Calculated properties

Compound	Space group	Functional	Remark	Result
Ta5Ag3	Cmm2, orthorhombic	rMS-RPBEl	doubtful: it includes the strain energy of another functional's geometry	enthalpy of formation 0.1 eV/atom
KFeO3	R-3, rhombohedral	PBEsol	-	volume 13 A^3/atom